DFT results

1. α-cristobalite SiO2(101) with 4.9 single silanols per nm², band of the bend of OH bonded to Si and Y (one mode per cell) at the reacting site before the step Y-O-H* + HfCl4 → Y-O-HfCl3* + HCl (earlier: YCp3 binds at O-H and loses Cp as CpH, then H2O replaces the grafted group's Cp with OH, releasing CpH (twice)), 1.6 nm² cell: r2SCAN+rVV10 (remark: not checked against measurements; one OH had gained or lost an atom beforehand, which the equation doesn't show; noisy force constants) IR band intensity per simulation cell (electric field along the surface normal) 63 km/mol